[r2SCAN+rVV10] Co substituting for Ti at the coincidence interface of C54 TiSi2(001) with two sheets of graphene, most stable site, one solute atom per 0.59 nm², matched at 1:4 surface cells, rotated by 0.1°, graphene strained by -2.8% and -3.4%, with a the shortest axis and c the longest (remark: an idealized interface, with no sites tried inside the graphene): shortest Co-Si distance from the solute = 2.20 Å, shortest Co-Ti distance from the solute = 2.93 Å, Bader charge of the Co solute = -0.56 e, Hirshfeld magnetic moment of the Co solute = 0.00 μB, Voronoi volume of the Co solute = 14.2 Å³